First-principles data

1. Hf6O (space group R-3, No. 148), substitutional Zr on the Hf site (Zr_Hf), sublattice concentration 1/24: r2SCAN lattice constant a 5.554 Å, lattice constant c 15.30 Å, mean distance from the doped site to its nearest neighbour 2.288 Å, change in volume per atom 0.225 %
2. Ti4SiC2Sb (space group P-6m2): SevenNet-0 (machine-learned potential) bulk modulus 143 GPa
3. Co3Sn2Se2 (space group R-3m, No. 166), substitutional Pb on the Sn site (Pb_Sn) (8-fold site), sublattice concentration 1/8: r2SCAN density of states within about 0.4 eV of the Fermi level 0.483 states/eV per atom, spin polarisation near the Fermi level -33.51 %, net spin moment of the cell 14.2 μB, largest spin moment on one atom 1.268 μB
4. ordered CdS0.5Se0.5 (space group I-42d, No. 122): PBEsol shear modulus (Hill average) 16.37 GPa, Young's modulus (Hill average) 44.81 GPa, elastic constant C11 69.26 GPa, elastic constant C12 50.77 GPa, elastic constant C13 50.83 GPa, elastic constant C33 69.20 GPa